DFT results

Crystal; Symmetry; Case; Functional; Only stable charge [e]
Al₄Sb₃As; No. 215; substitutional boron on the aluminum site, chemically ordered alloy; HSE06; 0.00